{"compound": "gas-phase dissociative ionization e⁻ + GaMe2(NH2) → GaMe2 + NH2⁺ + 2 e⁻", "method": "r2SCAN-D4//ωB97X-D3(BJ)", "remark": "not checked against measurements", "0 K thermochemical threshold energy [eV]": 14.86}
{"compound": "(101) face of alpha-cristobalite SiO2 carrying 4.9 hydroxyls per square nanometre as single silanols", "system": "adsorbed product of the step O-MoCl4* + BEt3 → O-MoEtCl3* + BEt2Cl (earlier: MoCl5 binds at O-H and loses Cl as HCl), coverage = 0.61/nm2", "method": "r2SCAN on r2SCAN+rVV10 geometries", "remark": "the product may have lower forms", "change in vacuum level on adsorption (after minus before) [eV]": -0.11}
{"compound": "zinc-blende gallium arsenide", "system": "carbon at the gallium position (CGa), chemical potentials referenced to the elemental phases", "method": "r2SCAN with HSE06 band edges", "remark": "not checked against measurements", "formation energy with the Fermi level at midgap [eV]": 4.95, "q minimizing the formation energy E_f(q) at EF = Eg/2 above the VBM [e]": 1}
{"compound": "adlayer of tmeda on Si-terminated CoSi2(111)", "system": "1.49 nm² cell, tmeda: tetramethylethylenediamine", "method": "rev-vdW-DF2", "work function of the adsorbate-covered surface at 0.7 per nm² [eV]": 3.58, "Bader net charge per adsorbed species (mean) at 0.7/nm² [e]": 0.01, "work function of the adsorbate-covered surface at 1.3 per nm² [eV]": 2.79, "Bader net charge per adsorbed species (mean) at 1.3/nm² [e]": -0.02, "work function of the adsorbate-covered surface at 2.7 per nm² [eV]": 2.54, "Bader net charge per adsorbed species (mean) at 2.7/nm² [e]": -0.05}
{"compound": "gaseous WOCl4(PMe3)", "system": "name: tetrachlorooxo(trimethylphosphine)tungsten", "method": "ωB97X-D3(BJ)", "internuclear separation R(W–O) [Å]": 1.686, "length of the shortest bond between central W and ligand Cl [Å]": 2.272, "maximum centre-to-ligand W–Cl distance [Å]": 2.453, "internuclear separation R(W–P) [Å]": 2.561, "smallest angle subtended at tungsten by two bonded chlorine atoms [°]": 85, "largest Cl–W–Cl bond angle [°]": 163}
{"compound": "amorphous InGaZnO4 with 6.9 OH per nm²", "system": "reaction O-GaCl2* + H2O → O-GaCl(OH)* + HCl (co-reactant's ligand exchange; following O-H* + GaCl3 → O-GaCl2* + HCl; the grafted Ga is bonded to one O and one OH of the surface), 1.16 nm² cell", "method": "RPBE//r2SCAN+rVV10", "remark": "r2SCAN+rVV10 missed its lab check on barriers; one patch of a glass that a learned potential made; the barrier may be largely the molecule's release from another site", "transition-state energy above the adsorbed reactants [eV]": 0.95, "energy of the activated complex with the isolated reactants taken as zero [eV]": 0.73, "ΔE‡_rev (adsorbed products → TS) [eV]": 0.06, "overall activation energy (maximum energy increase from any state to any later state, including desorption) [eV]": 0.95}
{"compound": "the gas-phase dissociative ionization e⁻ + SnH2(CF3) → SnH(CF3) + H⁺ + 2 e⁻", "method": "CCSD(T)//ωB97X-D3(BJ)", "remark": "not checked against measurements", "0 K thermochemical threshold energy [eV]": 15.46}
{"compound": "the gas-phase ion-pair formation e⁻ + SiCl3(OH) → SiCl3⁺ + OH⁻ + e⁻", "method": "PBE0-D3(BJ)//ωB97X-D3(BJ)", "remark": "not checked against measurements", "0 K thermochemical threshold energy [eV]": 11.65}
{"compound": "gas-phase reaction Sr(NEtMe)2 → Sr(NEtMe) + NEtMe", "method": "ωB97M(2)//PBE0-D3(BJ)", "remark": "not checked against measurements", "bond dissociation enthalpy (BDE) at 298 K [kJ mol⁻¹]": 251.8}
{"compound": "gaseous CoCp(CO)(NH3)⁺", "system": "doublet, cation of: ammine(carbonyl)(cyclopentadienyl)cobalt", "method": "ωB97X-D3(BJ)", "length of the shortest bond between central Co and ligand C [Å]": 1.843, "maximum centre-to-ligand Co–C distance [Å]": 2.135, "internuclear separation R(Co–N) [Å]": 1.995, "∠C–Co–Cp [°]": 125, "θ(C–Co–N) [°]": 100, "angle subtended at Co by the cyclopentadienyl ring centre and the N atom [°]": 133}
{"compound": "amorphous Ga-Zn-O with Ga:Zn = 5:1", "system": "Ga atom (bonded to 5 O at 1.89 to 1.97 Å) (the lower in coupling of 2 such), sample 1, generated by quenching, no defect introduced", "method": "r2SCAN with semicore states", "remark": "such values missed their lab check; a learned potential made the glass", "C_Q(⁷¹Ga) [MHz]": 12.6}
{"compound": "nickel (Ni)", "space_group": "Fm-3m", "system": "interstitial nitrogen atom (N_i), FM, p(NH3) = p(H2) = 1 bar, compound formation neglected", "method": "PBEsol on rescaled RPBE geometries", "remark": "the same calculation in RPBE missed its lab check on heats of solution", "common logarithm of the equilibrium N-to-host atom ratio in solid solution at 100 °C": -16.9, "common logarithm of the equilibrium N-to-host atom ratio in solid solution at 400 °C": -8.9, "common logarithm of the equilibrium N-to-host atom ratio in solid solution at 800 °C": -4.9}
{"compound": "(2×1)-reconstructed Si(100) surface with each dimer atom capped by a single F", "system": "etch step (*Si)2(*SiF)SiF + F2(g) → (*Si)2SiF2 + *SiF2 (F2 breaking the Si-Si dimer bond; biaxially strained by +2%), cell area 1.23 nm²", "method": "rev-vdW-DF2//r2SCAN+rVV10", "remark": "not checked against measurements", "energy of reaction (infinitely separated reactants to product) [eV]": -8.09}
{"compound": "the gas-phase ion-pair formation e⁻ + Ir(C5Me5)(cod) → Ir(C5Me5)⁻ + cod⁺ + e⁻", "system": "cod: 1,5-cyclooctadiene", "method": "B2GP-PLYP-D3(BJ)//ωB97X-D3(BJ)", "remark": "not checked against measurements", "0 K thermochemical threshold energy [eV]": 13.29}
{"compound": "NMe3 adsorbed on bare Ru(0001)", "system": "associative (non-dissociative) adsorption at 0.99 nm⁻²", "method": "r2SCAN+rVV10", "remark": "this method missed its lab check", "Ead (negative values indicate attraction to the surface) [eV]": -1.54}
{"compound": "bare Cu(111)", "system": "surface Cu atom (bonded to 9 Cu, and to P of the adsorbate; 0.1 Å below the adsorbate-free surface's top heavy atom; one of 2 alike) beside reacted PCl3 (split into P (on Cu) and 3 × Cl (on Cu)), coverage 1.14 per nm²", "method": "r2SCAN ΔSCF on r2SCAN+rVV10 geometries", "remark": "its lab check passed, but had no case like this; other products may be lower", "Cu 2p3/2 XPS peak position on a Fermi-referenced binding-energy scale calibrated with one measured line [eV]": 932.99, "ΔBE(Cu 2p3/2) vs. the substrate peak [eV]": 0.19, "Cu 2p3/2 initial-state shift vs. the substrate line [eV]": 0.31, "Cu 2p3/2 final-state shift vs. the substrate line [eV]": -0.12}
{"compound": "rock salt Ga0.75Sc0.25N with Y on 2.08% of the cation sites", "system": "stress-free, one quasi-random Ga35Sc12YN48 cell", "method": "DFT-LDA", "remark": "the same calculation in r2SCAN+rVV10 missed its lab check", "relative energy with respect to the wurtzite phase [meV per formula unit]": 425.5}
{"compound": "a shorted capacitor of tetragonal (P4mm) BaTiO3 (001) between Pt(001) electrodes", "system": "17 cation planes thick, ending in TiO2, at -3% biaxial strain, fcc Pt strained to fit the film, abrupt single-domain model, planes counted from the interface that the polarization points away from", "method": "r2SCAN+rVV10", "remark": "not checked against measurements", "average atoms-in-molecules (AIM) charge per cation in cation layer 1 [e]": 2.21, "average atoms-in-molecules (AIM) charge per cation in cation layer 2 [e]": 1.57, "average atoms-in-molecules (AIM) charge per cation in cation layer 3 [e]": 2.27, "average atoms-in-molecules (AIM) charge per cation in cation layer 4 [e]": 1.56, "average atoms-in-molecules (AIM) charge per cation in cation layer 5 [e]": 2.27, "average atoms-in-molecules (AIM) charge per cation in cation layer 6 [e]": 1.56}
{"compound": "gaseous Si(OH)2", "method": "ωB97M-V//PBE0-D3(BJ)", "multiplicity of the most stable spin state": 1}
{"compound": "addition channel of the gas-phase VOCl3 + BH3 reaction leading to VH(BH2O)Cl3", "method": "PW6B95-D3(BJ)//ωB97X-D3(BJ)", "remark": "not checked against measurements; one step's saddle wasn't found in DFT", "enthalpy of the singlet transition state for step 2 of 2 relative to the separated reactants at 298 K [kJ mol⁻¹]": -11.3}
{"compound": "surface reaction Si2H6* + Br* → SiH3SiH2* + HBr* on the Si-terminated TaSi2(10-12) surface", "method": "harmonic transition-state theory on RPBE//rev-vdW-DF2", "log₁₀(k_−1/s⁻¹), reverse step, per site with θ = 1 for each reacting adsorbate, T = 300 °C": 9.3}
{"compound": "gas-phase reaction SiH3(OtBu) → SiH2 + tBuOH", "method": "PBE0-D3(BJ)", "remark": "not checked against measurements", "ΔH(298 K) of reaction [kJ mol⁻¹]": 314.2, "entropy of reaction at 298 K and 1 bar [J/(mol K)]": 154}
{"compound": "the reaction H2O* + O* → 2 OH* on Co(0001)", "method": "harmonic transition-state theory on r2SCAN+rVV10//rev-vdW-DF2", "remark": "the same calculation in rev-vdW-DF2 missed its lab check on barriers; a lower minimum lies just before the saddle", "common logarithm of the rate constant of the forward reaction in s⁻¹ per site, at 200 °C and unit coverages": 11.8, "common logarithm of the rate constant of the forward reaction in s⁻¹ per site, at 300 °C and unit coverages": 11.9, "common logarithm of the rate constant of the forward reaction in s⁻¹ per site, at 400 °C and unit coverages": 11.9}
{"compound": "hydrogen interstitial (H_i) in a-In-Ga-Zn-O with In:Ga:Zn = 3:1:1", "system": "168-atom supercell, sample 5, EF at the CBM, referenced to ½H2", "method": "HISS", "remark": "a learned potential made the glass; not checked against measurements", "site-minimum formation energy, charge +1 [eV]": -0.83, "energy of formation at the most favourable site (charge -1, only the hydride included at -1) [eV]": 0.46}
{"compound": "B1 MgO with 2 substitutional Be on the Mg sublattice per 16-formula-unit supercell", "system": "one quasi-random supercell, film orientation: (111), biaxial strain: +2%, space group: P1, pseudocubic axes: a ≤ b ≤ c", "method": "GGA-PBEsol", "remark": "the same calculation in r2SCAN+rVV10 missed its lab check; r2SCAN+rVV10 missed a lab check of how strain shifts anatase's soft mode", "soft-mode frequency along the a axis [cm⁻¹]": 393, "frequency of the soft mode polarized along b [cm⁻¹]": 371, "frequency of the soft mode polarized along c [cm⁻¹]": 365, "proportion of the ionic dielectric response along a arising from the soft phonon": 0.11, "soft-mode dielectric strength normalised to the sum over all polar phonons (E ∥ b)": 0.12, "soft-mode fraction of the ionic dielectric constant along c": 0.16}
{"compound": "gaseous WCl5(CO)", "method": "PBE0-D3(BJ)", "shortest W–Cl bond distance between the central atom and a ligand [Å]": 2.258, "longest W-Cl bond length, centre to ligand [Å]": 2.314, "W-L bond length (L bound through C) [Å]": 2.174, "IAO partial charge of the central W atom [e]": 1.20, "QTAIM charge on the central W [e]": 2.37}
{"compound": "Sn:HfO2, monoclinic P21/c, with Sn on 6.25% of cation sites and uncompensated V_O on 1.56% of O sites", "system": "unstressed, disorder represented by a single Hf30Sn2O63 quasirandom cell", "method": "r2SCAN+rVV10", "mean Bader charge on Sn atoms [e]": 2.04, "mean Bader charge on Hf atoms [e]": 2.72, "mean Bader charge on O atoms [e]": -1.36}
{"compound": "gas-phase ligand exchange Al(CH3CH(CH3)O)(CH3)2 + SiH3N(CH3)2 → Al(N(CH3)2)(CH3)2 + SiH3OCH(CH3)2", "method": "collision-limit rate theory on r2SCAN-D4//ωB97X-D3(BJ)", "remark": "not checked against measurements; no saddle was found, and the real rate may be far lower", "log10 of an upper limit on the rate constant (cm³ molecule⁻¹ s⁻¹) at 100 °C in the high-pressure limit": -11.0, "log10 of an upper limit on the rate constant (cm³ molecule⁻¹ s⁻¹) at 200 °C in the high-pressure limit": -10.8, "log10 of an upper limit on the rate constant (cm³ molecule⁻¹ s⁻¹) at 300 °C in the high-pressure limit": -10.6, "log10 of an upper limit on the rate constant (cm³ molecule⁻¹ s⁻¹) at 400 °C in the high-pressure limit": -10.5}
{"compound": "H2 adsorbed on Mo/N-terminated β-Mo2N(001)", "method": "detailed balance with unit sticking on RPBE//rev-vdW-DF2", "remark": "the same calculation in rev-vdW-DF2 missed its lab check on binding energies", "common logarithm of the desorption rate coefficient k_des in s⁻¹ at 200 °C": 12.3, "common logarithm of the desorption rate coefficient k_des in s⁻¹ at 300 °C": 12.7, "common logarithm of the desorption rate coefficient k_des in s⁻¹ at 400 °C": 13.0}
{"compound": "gaseous BeCl2", "system": "name: beryllium dichloride", "method": "ωB97M-V//ωB97X-D3(BJ)", "remark": "not checked against measurements", "IE_v [eV]": 12.19, "IP_ad [eV]": 12.14, "electron affinity (adiabatic) [eV]": 0.17, "negative-ion vertical detachment energy [eV]": 1.18}
{"compound": "β-silicon nitride", "space_group": "P6_3/m", "system": "aluminum at the silicon position (AlSi), charge 0, spin 1/2, about Cs symmetry, nucleus: N with 3 Si at 1.74 to 1.76 Å, 2.82 Å from the atom with the most spin, mean of 2 alike", "method": "HSE", "¹⁴N isotropic hyperfine coupling constant [MHz]": 7.28, "¹⁴N dipolar HFCC A_dip (A∥ = A_iso + 2A_dip) [MHz]": 6.22, "quadrupolar coupling constant CQ for nitrogen-14 [MHz]": -1.28, "nuclear quadrupole coupling asymmetry η": 0.04, "Voronoi spin population of the atom [electrons]": 0.109, "s contribution to the site's PAW-sphere spin magnetisation [electrons]": 0.004}
{"compound": "crystalline Si3Ge (P-4m2) with 3.8×10²⁰ cm⁻³ of As impurities at 3.12% Ge-site occupancy", "system": "ordered alloy, neutral dopants in a periodic supercell, undoped r2SCAN lattice parameters, without SOC", "method": "HSE06 on r2SCAN geometries", "remark": "not checked against measurements", "number of free electrons per dopant atom": 1, "theoretical band gap Eg of the undoped host [eV]": 0.905}